Calculated properties

RbInPH (No. 186) by LDA (remark: doubtful: it includes the strain energy of another functional's geometry) -> formation energy -0.35 eV per atom
Ag2Rh5 (I4/mmm) by PET-MAD-S 1.6 (machine-learned potential) -> formation energy 0.07 eV per atom
CdZn4S2Te3 (No. 160) by HSE06 -> calculated lowest direct band-gap energy E_dir 1.343 eV
Co2ZrGe2 (No. 139), biaxially strained by +0.8% in the (110) plane by HSE06 (remark: without LO-TO splitting) -> maximum zone-center phonon frequency (no LO-TO splitting) 344 cm⁻¹